Si, substitutional Ni dopant (Ni_Si), charge +1, spin 1/2, about C3v symmetry, nucleus: Si with 4 Si at 2.35 to 2.37 Å, 3.92 Å from the atom with the most spin, mean of 3 alike / HSE06 hybrid DFT (remark: sensitive to the k-mesh; the isotropic part lacks core polarization) / principal ²⁹Si hyperfine value (smallest in size) -11.4 MHz / principal ²⁹Si hyperfine value (middle in size) -12.0 MHz / principal ²⁹Si hyperfine value (largest in size) -26.5 MHz